First-principles data

DFT (r2SCAN) run on MnFe2 in P-3m1, (10-10)-oriented surface, 6.8 Å slab (remark: doubtful: it includes the strain energy of another functional's geometry) finished: surface formation energy = 2.3 J m-2
DFT-PBE run on WC-type tantalum mononitride, (11-20)-oriented surface, 7.3 Å slab (remark: doubtful: it includes the strain energy of another functional's geometry) finished: surface formation energy = 3.4 J m-2